Te2O2SeS (Pm, No. 6)
functional: rev-vdW-DF2
remark: doubtful: it relaxed to a cell whose proportions differ from the given one's by over 8%
energy of mixing from TeOSe and TeOS in the P21/m structure: 2.453 meV/atom